crystal & space group & system & method & remark & work function [eV] \\
\hline
ordered W$_{0.5}$Mo$_{0.5}$Te$_2$ & - & As-for-Te substitution (next to 2 Mo and 1 W) in a sheet, 1 out of 24 & DFT (PBE) & doubtful & 4.78 \\
trigonal Pt1 Se1 Te1(11$\bar{2}$0) surface & P3m1 & d$_{slab}$ = 7.8 Å & DFT (PBE) & - & 4.93 \\
half-Heusler ScAuSn & F-43m & (110) surface, 11.5 Å film & DFT (PBE) & - & 4.13 \\
CuSe & P4/nmm & sheet, 2 layers & r2SCAN+D3(BJ) & - & 5.78 \\